{"compound": "bilayer of α-In2Se3 (fourfold side down) in AbBcA CbBaC stacking", "system": "stacking sequence read from the bottom up, capital letters denote anions", "method": "rev-vdW-DF2", "remark": "not checked against measurements; rough, as the gap is nearly or fully closed; a layer's own planes slip at some shifts, so it may keep its form only by symmetry; a negative gap means that bands overlap", "computed energy band gap [eV]": -0.05}
{"compound": "Hf0.5Zr0.5O2 in the tetragonal P42/nmc structure with La replacing 6.25% of the cations, charge-balanced by vacancies on 1.56% of the O sites", "system": "epitaxial constraint: polar phase (111), biaxial strain -2%, orientation of lowest energy for this phase, 1 SQS, Hf15Zr15La2O63", "method": "LDA", "remark": "not checked against measurements; the tetragonal cell is distorted, and is tetragonal only on average", "computed energy band gap (counting any defect levels) [eV]": 4.03}